Q: What does PET-MAD-S 1.6 (machine-learned potential) give for ordered Ta₀.₂₅Nb₀.₇₅C (space group Pm-3m)?
A: The ΔEf is -0.70 eV per atom.

Q: What does r2SCAN give for a neutral Si monovacancy in ordered Sn₀.₂₅Ge₀.₂₅Si₀.₅O₂ (space group Cmmm) (calculated in a cell of 24 atoms)?
A: The net spin magnetic moment per cell is 4 Bohr magnetons and the max. atomic spin moment ms is 0.424 Bohr magnetons.

Q: What does PBEsol give for a (10-10)-oriented surface of MgZn2-type Al₂Hf (film 13.5 angstroms in thickness)?
A: The E_vac − EF is 3.95 eV.

Task: estimate the PBE result for a (001)-oriented surface of BiPdSb (space group P-1) (film 19.0 angstroms in thickness).
Answer: surface energy γ 0.33 J m⁻²

Task: estimate the PET-OMat-S+D3(BJ) (machine-learned potential) result for AgCuI₂ (space group P2₁/m).
Answer: V/N 27.2 Å^3/atom

Q: What does PBEsol give for a (11-20)-oriented surface of MgPbSSe (space group R3m) (film 8.1 angstroms in thickness) (remark: doubtful: it includes the strain energy of another functional's geometry)?
A: The surface energy γ is 0.54 J m⁻².

Q: What does rev-vdW-DF2 give for a two-dimensional crystal of PtSe₄Sn (space group C2/m) (layer count 2)?
A: The VBM depth below vacuum is 5.55 eV.

Task: estimate the LDA result for Li₃PS₄ (space group I-42m).
Answer: theoretical direct band gap 2.661 eV